Compound	Case	Theory	Remark	Intra-adsorbate Cl–H bond length [Å]
HCl* on Si-terminated TaSi2(10-12) precovered with 5.9 Si*/nm²	simulation cell of 1.53 nm² in the surface plane	rev-vdW-DF2	the search may have missed a lower arrangement of the layer	1.31
HCl adsorbed on Si-terminated tetragonal WSi2(112) precovered with 7.2 N per nm²	1.24 nm² cell	rev-vdW-DF2	the surface itself rearranges; an adsorbed state may be short-lived	1.30